DFT results

Compound & Symmetry & Case & Method & Remark & Result \\
\hline
MoP₂ & Cmc2₁, orthorhombic & Ce replacing Mo (Ce_Mo), 1/12 substitution & PBEsol & - & electronic density of states near the Fermi level (within about 0.4 eV) 0.314 states/eV per atom \\
Co₆Ni₇Cu & P3m1, trigonal & - & PBEsol & - & electronic density of states near the Fermi level (within about 0.4 eV) 1.133 states/eV per atom; spin polarization around the Fermi energy -61.98 %; largest local magnetic moment (spin contribution) 1.712 μB \\
CuNbSe₃ & R-3, rhombohedral & - & LDA & - & electronic density of states near the Fermi level (within about 0.4 eV) 0.470 states/eV per atom \\
filled β-Mn-type Mo₃Ni₂N & - & neutral vacant Mo site (Va_Mo), supercell of 24 atoms & r²SCAN & - & electronic density of states near the Fermi level (within about 0.4 eV) 0.757 states/eV per atom \\
BaAuO₂ & P6₃/mmc, hexagonal & F replacing O (F_O), 1/16 substitution & HSE06 & doubtful: the cells may be in different spin or electronic states, so their differences needn't come from the stated change & electronic density of states near the Fermi level (within about 0.4 eV) 0.770 states/eV per atom \\
MAX-phase Mo₂GaC & - & Cl replacing C (Cl_C), 1/8 substitution & r²SCAN & - & electronic density of states near the Fermi level (within about 0.4 eV) 0.523 states/eV per atom \\
CaGa₄ & P-1, triclinic & neutral vacant Ga site (Va_Ga) (site 2 of 2), supercell of 25 atoms & r²SCAN & - & electronic density of states near the Fermi level (within about 0.4 eV) 0.291 states/eV per atom \\
Zr₅TaC₂N₄ & P-6m2, hexagonal & - & r²SCAN & - & electronic density of states near the Fermi level (within about 0.4 eV) 0.240 states/eV per atom \\